Computed values

formula  space group  case  functional  remark  result  observed
CoNiB  Fmmm  -  LDA  -  net magnetization 0.1 μB per atom  -
Mg7V  I4/mmm  biaxial ε∥ = +2.4%, (110) plane  PET-OMat-S (machine-learned potential)  -  atomic volume 22 Å^3/atom  -
Cu2In5  I4/mmm  at 8 gigapascals  PBEsol  -  N(E) within ~0.2 eV of EF 0.409 states/eV per atom  -
Al3P2As  P3m1  -  HSE06@PBE  -  theoretical band gap Eg 2.0 eV  -
Cu4In3GaO8  P2/m  -  PBEsol  -  formation enthalpy -1.2 eV atom⁻¹  -
Ba2BiTaO6  Pmm2  biaxial ε∥ = +3%, (001) plane  PBE  -  maximum distance from Bi to its first-shell neighbors 2.489 Å; strain along the (001) plane normal -5.146 %  -
CsCl-type cesium auride  -  -  LDA  -  theoretical band gap Eg 0.6 eV  optical gap = 2.6 eV (CsCl type, 298 K)
Ca3F2Br4  I4/mmm  -  PBE  -  density ρ 2.545 g/cm3; mean nearest-neighbour (NN) spacing 2.519 Å; a-axis length 8.504 Å; c lattice constant 8.622 Å; mean distance between the Ca site and its first-shell neighbors 2.483 Å  -
CaSrFeBiO6  F-43m  at 4 gigapascals  optB86b-vdW  -  N(E) within ~0.2 eV of EF 0.381 states/eV per atom; spin polarisation near the Fermi level -81.06 %; largest atomic spin magnetic moment 2.342 μB  -
MoN  I4/mmm  -  LDA (VWN)  -  N(E) within ~0.2 eV of EF 0.466 states/eV per atom; avg. Fermi velocity vF 4.765 10⁵ m/s  -
cuprite-type silver(I) oxide  -  -  LAK  -  theoretical Eg^dir 0.358 eV  band gap = 1.46 eV
Pb3HgSe4  R-3m  -  LAK  doubtful: it includes the strain energy of another functional's geometry  formation enthalpy -0.5 eV atom⁻¹  -